Simulation summary

compound & symmetry & system & method & electronic DOS in a window of about ±0.4 eV centered on the Fermi energy [states/eV per atom] \\
\hline
YScPd2 & Fm-3m & neutral Pd-on-Y antisite, 32-atom cell & OFR2 & 0.624 \\